First-principles data

LDA gives PdNiSi2 (palladium nickel silicide) (space group Pmn2_1) (under uniaxial strain of +1% in the [001] direction) a strain energy of 0.675 meV atom⁻¹ and a σ_uniaxial (tensile > 0) of 1.568 GPa.
PBEsol predicts that Ga3Al3As5Sb (space group P3m1) has a formation energy per atom of -0.32 eV/atom.